First-principles data

According to r2SCAN, ScHfN2 [I41/amd, no. 141] has a r2SCAN electron-phonon resistivity at 300 K in the lowest-resistivity direction of 10.60 μΩ cm.
At the r2SCAN level, CuIn2S4 [Fd-3m] shows a r2SCAN electron-phonon resistivity at 300 K in the lowest-resistivity direction of 42.91 μΩ cm.
At the r2SCAN level, Tb2MgGe2H [P4/mbm, no. 127] shows a r2SCAN electron-phonon resistivity at 300 K in the lowest-resistivity direction of 27.76 μΩ cm, a resistivity anisotropy ρ_max/ρ_min (r2SCAN) of 3.00, a r2SCAN electron-phonon resistivity at 77 K in the Ziman approximation of 8.23 μΩ cm, a r2SCAN relative temperature coefficient of the electron-phonon resistivity, d(ln ρ)/dT, at 300 K of 0.378 % per K, a Drude mean free time of electrons at 300 K from the r2SCAN functional of 12.5 fs and an unscreened plasma frequency ωp from the r²SCAN functional of 2.80 eV.
According to r2SCAN, Ti2CO [R-3m] has a r2SCAN electron-phonon resistivity at 300 K in the lowest-resistivity direction of 11.82 μΩ cm, a resistivity anisotropy ρ_max/ρ_min (r2SCAN) of 3.44, a r2SCAN electron-phonon resistivity at 77 K in the Ziman approximation of 0.81 μΩ cm, a r2SCAN relative temperature coefficient of the electron-phonon resistivity, d(ln ρ)/dT, at 300 K of 0.455 % per K, a Drude mean free time of electrons at 300 K from the r2SCAN functional of 9.6 fs and an unscreened plasma frequency ωp from the r²SCAN functional of 5.74 eV.